crystal; space group; functional; computed electronic band gap [eV]
rhombohedral F7 Mo1 N1 O1; R3m; HSE; 4.38